First-principles data

According to r²SCAN+rVV10, Na$_{4}$SnP$_{6}$O$_{18}$ [P1] has a magnetic moment of 0.00 μ_B/atom.

At the r²SCAN level, MgPtSn [P6$_{3}$mc] shows a magnetic moment of 0.00 μ_B/atom.